First-principles data

LiF(100) surface, ligand transfer F* + AlH(CH3)2 → H* + AlF(CH3)2, which hands H to a top Li atom (originally bonded to 5 F), 1.18 nm² supercell / r2SCAN+rVV10 (remark: the ligand ends on another atom) / H-Li distance in the product between the atoms that were meant to bond 4.45 Å